Calculated properties

[r2SCAN] niobium digermanide in I4/mmm, tetragonal: bulk modulus = 152 GPa